First-principles data

bare Ru(10-10), tetrakis(dimethylamido)hafnium adsorbed, 0.92 nm² cell by rev-vdW-DF2//r2SCAN+rVV10 (remark: this method missed its lab check on desorption; crowded by its periodic images; its electronic state is in doubt; r2SCAN+rVV10's magnetism here may be an artefact) → ΔE_ads for the molecularly adsorbed state (negative = stable) -4.11 eV
amorphous HfO2 with 6.7 OH/nm², tetraisopropoxohafnium adsorbed on a full inhibitor layer of acetic acid (bound by AcOH + OH* → C2H3O2* + H2O; 6.7 per nm²), 1.19 nm² of surface per supercell by HSE06-D3(BJ)//r2SCAN+rVV10 (remark: not checked against measurements; crowded by its periodic images; one patch of a glass that a learned potential made) → ΔE_ads for the molecularly adsorbed state (negative = stable) -1.07 eV
amorphous Al2O3 with 7.2 OH per nm², bis(acetylacetonato)dioxomolybdenum adsorbed, 2.22 nm² cell by HSE06-D3(BJ)//r2SCAN+rVV10 (remark: not checked against measurements; includes a surface proton's move; one patch of a glass that a learned potential made; the slab has a lower form) → ΔE_ads for the molecularly adsorbed state (negative = stable) -2.20 eV
bare Co(0001), H2 adsorbed on a full inhibitor layer of acetic acid (bound by AcOH → C2H3O2* + ½ H2; 6.8 per nm²), 1.47 nm² cell by rev-vdW-DF2//r2SCAN+rVV10 (remark: r2SCAN+rVV10 missed its lab check on layers' densities and losses; includes a rearrangement of the surface) → ΔE_ads for the molecularly adsorbed state (negative = stable) 0.08 eV
bare W(110), MoCl5 adsorbed on a full inhibitor layer of phenylphosphonic acid (bound by PhPO3H2 → PC6H6O3* + ½ H2; 2.0 per nm²), 1.48 nm² cell by rev-vdW-DF2//r2SCAN+rVV10 (remark: not checked against measurements; the adsorbed precursor is ionized, so this holds only at about one per cell) → ΔE_ads for the molecularly adsorbed state (negative = stable) -2.24 eV
amorphous SiO2 with 4.1 OH/nm², tetrakis(dimethylamido)molybdenum adsorbed on a full inhibitor layer of bis(dimethylamino)dimethylsilane (bound by SiMe2(NMe2)2 + H* → SiC4H12N* + C2H7N; 2.1 per nm²), less one molecule per cell,, 1.45 nm² of surface per supercell by rev-vdW-DF2//r2SCAN+rVV10 (remark: not checked against measurements; one patch of a glass that a learned potential made; the reference layer relaxed to a lower form; the slab has a lower form) → ΔE_ads for the molecularly adsorbed state (negative = stable) -0.66 eV
hexagonal La2O3(0001) surface with a hydroxyl density of 10.0 OH/nm², tricarbonyl(2,3-dimethylbutadiene)ruthenium adsorbed, 1.20 nm² of surface per supercell by rev-vdW-DF2//r2SCAN+rVV10 (remark: not checked against measurements; the slab has a lower form; the surface has many forms, and lower ones may exist) → ΔE_ads for the molecularly adsorbed state (negative = stable) -0.64 eV
clean Cu(111), dicarbonyl(cyclopentadienyl)(ethyl)ruthenium adsorbed on a full inhibitor layer of butanethiol (bound by BuSH → C4H9S* + ½ H2; 6.1 per nm²), 1.48 nm² of surface per supercell by rev-vdW-DF2//r2SCAN+rVV10 (remark: not checked against measurements) → ΔE_ads for the molecularly adsorbed state (negative = stable) -0.36 eV